When Sn3Bi4 (P-43m) is calculated with r2SCAN+rVV10, the mean Bader basin volume (Sn) is 34.1 Å³ and the mean Bader basin volume (Bi) is 39.4 Å³.
We ran r2SCAN+U+rVV10 on MnFeI4 (P-42c) and found that its mean Bader basin volume (Mn) is 16.5 Å³, its mean Bader basin volume (Fe) is 15.9 Å³ and its mean Bader basin volume (I) is 48.9 Å³.
We ran r2SCAN+rVV10 on CsLiReCl6 (P312) and found that its mean Bader basin volume (Cs) is 38.5 Å³, its mean Bader basin volume (Li) is 3.6 Å³, its mean Bader basin volume (Re) is 13.3 Å³ and its mean Bader basin volume (Cl) is 30.9 Å³.
We ran r2SCAN on SrLaPd2 (Amm2) and found that its mean Bader basin volume (Sr) is 19.8 Å³, its mean Bader basin volume (La) is 24.9 Å³ and its mean Bader basin volume (Pd) is 30.5 Å³.
We ran r2SCAN on Pr4O4(PO4)Cl (Pmn2_1) and found that its mean Bader basin volume (Pr) is 18.2 Å³, its mean Bader basin volume (P) is 2.8 Å³, its mean Bader basin volume (O) is 14.7 Å³ and its mean Bader basin volume (Cl) is 32.2 Å³.
When LaRuPF (P4/nmm) is calculated with r2SCAN, the mean Bader basin volume (La) is 19.9 Å³, the mean Bader basin volume (Ru) is 16.1 Å³, the mean Bader basin volume (P) is 19.3 Å³ and the mean Bader basin volume (F) is 13.1 Å³.
When La3MnSi2 (Pnma) is calculated with r2SCAN, the mean Bader basin volume (La) is 26.3 Å³, the mean Bader basin volume (Mn) is 19.5 Å³ and the mean Bader basin volume (Si) is 32.1 Å³.
When K2ZrS4 (Pbca) is calculated with r2SCAN+rVV10, the mean Bader basin volume (K) is 21.0 Å³, the mean Bader basin volume (Zr) is 12.8 Å³ and the mean Bader basin volume (S) is 31.4 Å³.
We ran r2SCAN on Ca6Al2O (C2/m) and found that its mean Bader basin volume (Ca) is 16.9 Å³, its mean Bader basin volume (Al) is 56.9 Å³ and its mean Bader basin volume (O) is 16.2 Å³.
We ran r2SCAN on Mg2Pt9Bi (P4/mmm) and found that its mean Bader basin volume (Mg) is 4.9 Å³, its mean Bader basin volume (Pt) is 18.3 Å³ and its mean Bader basin volume (Bi) is 16.4 Å³.
We ran r2SCAN on PuNi (Cmcm) and found that its mean Bader basin volume (Pu) is 22.5 Å³ and its mean Bader basin volume (Ni) is 16.8 Å³.
We ran r2SCAN on Y12Fe3In2 (I4/mmm) and found that its mean Bader basin volume (Y) is 22.1 Å³, its mean Bader basin volume (Fe) is 32.3 Å³ and its mean Bader basin volume (In) is 47.8 Å³.
We ran r2SCAN on Y3CuGa3Sn2 (P-62m) and found that its mean Bader basin volume (Y) is 16.8 Å³, its mean Bader basin volume (Cu) is 17.2 Å³, its mean Bader basin volume (Ga) is 21.3 Å³ and its mean Bader basin volume (Sn) is 32.6 Å³.
When Rb2U3Po6 (C2/m) is calculated with r2SCAN+rVV10, the mean Bader basin volume (Rb) is 31.2 Å³, the mean Bader basin volume (U) is 25.1 Å³ and the mean Bader basin volume (Po) is 53.7 Å³.
When Mg16Al13 (R3m) is calculated with r2SCAN, the mean Bader basin volume (Mg) is 8.1 Å³ and the mean Bader basin volume (Al) is 33.7 Å³.
We ran r2SCAN on ZrMn6GaSn5 (P-6m2) and found that its mean Bader basin volume (Zr) is 16.9 Å³, its mean Bader basin volume (Mn) is 13.8 Å³, its mean Bader basin volume (Ga) is 18.7 Å³ and its mean Bader basin volume (Sn) is 23.6 Å³.
We ran r2SCAN+U on Tl2InNpBr8 (P2/m) and found that its mean Bader basin volume (Tl) is 33.6 Å³, its mean Bader basin volume (In) is 15.8 Å³, its mean Bader basin volume (Np) is 22.7 Å³ and its mean Bader basin volume (Br) is 41.1 Å³.
We ran r2SCAN on TlAgO(SeO4) (C2/c) and found that its mean Bader basin volume (Tl) is 16.8 Å³, its mean Bader basin volume (Ag) is 19.3 Å³, its mean Bader basin volume (Se) is 8.4 Å³ and its mean Bader basin volume (O) is 14.7 Å³.
When RbAgPaTe3 (Cmcm) is calculated with r2SCAN+rVV10, the mean Bader basin volume (Rb) is 28.7 Å³, the mean Bader basin volume (Ag) is 22.7 Å³, the mean Bader basin volume (Pa) is 23.1 Å³ and the mean Bader basin volume (Te) is 43.7 Å³.
When Ho4Rh7Ge6 (Im-3m) is calculated with r2SCAN, the mean Bader basin volume (Ho) is 14.5 Å³, the mean Bader basin volume (Rh) is 18.2 Å³ and the mean Bader basin volume (Ge) is 17.0 Å³.
When NaZn13 (Fm-3c) is calculated with r2SCAN, the mean Bader basin volume (Na) is 10.3 Å³ and the mean Bader basin volume (Zn) is 16.1 Å³.
When Ni2RuIr2 (Immm) is calculated with r2SCAN, the mean Bader basin volume (Ni) is 10.3 Å³, the mean Bader basin volume (Ru) is 12.5 Å³ and the mean Bader basin volume (Ir) is 15.3 Å³.
When NbRh3 (P63/mmc) is calculated with r2SCAN, the mean Bader basin volume (Nb) is 12.0 Å³ and the mean Bader basin volume (Rh) is 15.3 Å³.
We ran r2SCAN on LaZrAs2 (R-3m) and found that its mean Bader basin volume (La) is 22.2 Å³, its mean Bader basin volume (Zr) is 15.2 Å³ and its mean Bader basin volume (As) is 30.0 Å³.
When Pd4Cu3Au2 (C2/m) is calculated with r2SCAN, the mean Bader basin volume (Pd) is 15.3 Å³, the mean Bader basin volume (Cu) is 11.2 Å³ and the mean Bader basin volume (Au) is 17.5 Å³.
We ran r2SCAN on ZrMn3Pt12 (P4/mmm) and found that its mean Bader basin volume (Zr) is 11.2 Å³, its mean Bader basin volume (Mn) is 9.7 Å³ and its mean Bader basin volume (Pt) is 17.0 Å³.
When HfTaGa (Fmmm) is calculated with r2SCAN, the mean Bader basin volume (Hf) is 15.8 Å³, the mean Bader basin volume (Ta) is 19.8 Å³ and the mean Bader basin volume (Ga) is 18.3 Å³.
When Al2CS (P-4m2) is calculated with r2SCAN, the mean Bader basin volume (Al) is 5.0 Å³, the mean Bader basin volume (C) is 23.6 Å³ and the mean Bader basin volume (S) is 27.3 Å³.
When Sr2MgCu2 (Immm) is calculated with r2SCAN, the mean Bader basin volume (Sr) is 22.4 Å³, the mean Bader basin volume (Mg) is 20.7 Å³ and the mean Bader basin volume (Cu) is 33.6 Å³.
We ran r2SCAN+rVV10 on W2MoSe6 (P3m1) and found that its mean Bader basin volume (W) is 14.2 Å³, its mean Bader basin volume (Mo) is 13.8 Å³ and its mean Bader basin volume (Se) is 24.9 Å³.
When Sc5Ni2Ru (I4/mcm) is calculated with r2SCAN, the mean Bader basin volume (Sc) is 12.6 Å³, the mean Bader basin volume (Ni) is 23.2 Å³ and the mean Bader basin volume (Ru) is 38.1 Å³.
We ran r2SCAN on CsIn5S8 (C2/m) and found that its mean Bader basin volume (Cs) is 36.3 Å³, its mean Bader basin volume (In) is 15.7 Å³ and its mean Bader basin volume (S) is 28.4 Å³.